Within r2SCAN meta-GGA, KVO2(HPO4) (Pbca) is found to have an average Bader charge of K of 0.90 e, an average Bader charge of V of 2.32 e, an average Bader charge of H of 0.68 e, an average Bader charge of P of 3.88 e and an average Bader charge of O of -1.30 e.
PdAuBi₆ (R-3, #148) was studied in r2SCAN+rVV10, where its average Bader charge of Pd equals -0.58 e, its average Bader charge of Au equals -0.70 e and its average Bader charge of Bi equals 0.21 e.
CsRb₂ScI₆ (R3, #146) was studied in r2SCAN+rVV10, where its average Bader charge of Cs equals 0.81 e, its average Bader charge of Rb equals 0.85 e, its average Bader charge of Sc equals 1.83 e and its average Bader charge of I equals -0.72 e.
Ti₂AgIn₃ (P4/mmm, #123) was studied in r2SCAN meta-GGA, where its average Bader charge of Ti equals 0.85 e, its average Bader charge of Ag equals -0.26 e and its average Bader charge of In equals -0.48 e.
Within r2SCAN+rVV10, La₄ScTe₇ (Cm, #8) is found to have an average Bader charge of La of 1.69 e, an average Bader charge of Sc of 1.65 e and an average Bader charge of Te of -1.20 e.
Within r2SCAN meta-GGA, YMgGaGe₂ (P3m1, #156) is found to have an average Bader charge of Y of 1.71 e, an average Bader charge of Mg of 1.58 e, an average Bader charge of Ga of 0.10 e and an average Bader charge of Ge of -1.70 e.
Within r2SCAN meta-GGA, SrNb6Sn6 (P6/mmm) is found to have an average Bader charge of Sr of 1.25 e, an average Bader charge of Nb of 0.50 e and an average Bader charge of Sn of -0.70 e.
Within r2SCAN meta-GGA, YPd₁₅Bi₄ (P4/mmm, #123) is found to have an average Bader charge of Y of 1.75 e, an average Bader charge of Pd of -0.29 e and an average Bader charge of Bi of 0.66 e.
Ba2HgBr6 (P21/c) was studied in r2SCAN+rVV10, where its average Bader charge of Ba equals 1.58 e, its average Bader charge of Hg equals 0.72 e and its average Bader charge of Br equals -0.65 e.
Within r2SCAN+U, Ra₂LaCu₂CoO₇ (Pmmm, #47) is found to have an average Bader charge of Ra of 1.60 e, an average Bader charge of La of 2.12 e, an average Bader charge of Cu of 1.09 e, an average Bader charge of Co of 1.32 e and an average Bader charge of O of -1.26 e.
Sn5Sb (P6/mmm) was studied in r2SCAN meta-GGA, where its average Bader charge of Sn equals 0.06 e and its average Bader charge of Sb equals -0.32 e.
Within r2SCAN+rVV10, C₈H₃NOS₂ (P2₁/c, #14) is found to have an average Bader charge of C of 0.20 e, an average Bader charge of H of 0.10 e, an average Bader charge of O of -1.18 e, an average Bader charge of N of -1.27 e and an average Bader charge of S of 0.28 e.
Cu2GaAl2 (Pmmn) was studied in r2SCAN meta-GGA, where its average Bader charge of Cu equals -1.54 e, its average Bader charge of Ga equals -0.05 e and its average Bader charge of Al equals 1.56 e.
Within r2SCAN+rVV10, C₁₀H₁₂ClNO₃ (P2₁, #4) is found to have an average Bader charge of C of 0.33 e, an average Bader charge of H of 0.15 e, an average Bader charge of O of -1.17 e, an average Bader charge of N of -1.32 e and an average Bader charge of Cl of -0.24 e.
LaCoPO (lanthanum cobalt oxyphosphide) (P4/nmm, #129) was studied in r2SCAN meta-GGA, where its average Bader charge of La equals 1.99 e, its average Bader charge of Co equals 0.14 e, its average Bader charge of P equals -0.80 e and its average Bader charge of O equals -1.34 e.
BaCa₂MnSe₄ (Cmcm, #63) was studied in r2SCAN+rVV10, where its average Bader charge of Ba equals 1.47 e, its average Bader charge of Ca equals 1.50 e, its average Bader charge of Mn equals 1.04 e and its average Bader charge of Se equals -1.38 e.
Within r2SCAN meta-GGA, Sr₂IrAgN (P4/mmm, #123) is found to have an average Bader charge of Sr of 1.37 e, an average Bader charge of Ir of -0.44 e, an average Bader charge of Ag of -0.98 e and an average Bader charge of N of -1.33 e.
Within r2SCAN meta-GGA, La₂CuGe₃ (Fmmm, #69) is found to have an average Bader charge of La of 1.46 e, an average Bader charge of Cu of -0.43 e and an average Bader charge of Ge of -0.83 e.
Within r2SCAN meta-GGA, Ag₂TeS (C2, #5) is found to have an average Bader charge of Ag of 0.34 e, an average Bader charge of Te of -0.05 e and an average Bader charge of S of -0.64 e.
Within r2SCAN meta-GGA, Pd₇Se₂ (P2₁/c, #14) is found to have an average Bader charge of Pd of 0.02 e and an average Bader charge of Se of -0.07 e.
Tb₈Rh₅C₁₂ (C2/m, #12) was studied in r2SCAN meta-GGA, where its average Bader charge of Tb equals 1.75 e, its average Bader charge of Rh equals -0.58 e and its average Bader charge of C equals -0.92 e.
Pd₂AgGa₈ (C2/m, #12) was studied in r2SCAN meta-GGA, where its average Bader charge of Pd equals -0.67 e, its average Bader charge of Ag equals -0.14 e and its average Bader charge of Ga equals 0.19 e.
Mg₃NiRh₂In₃ (P-62m, #189) was studied in r2SCAN meta-GGA, where its average Bader charge of Mg equals 1.58 e, its average Bader charge of Ni equals -0.81 e, its average Bader charge of Rh equals -1.72 e and its average Bader charge of In equals -0.16 e.
Ba₄As₃ (I-43d, #220) was studied in r2SCAN+rVV10, where its average Bader charge of Ba equals 1.27 e and its average Bader charge of As equals -1.69 e.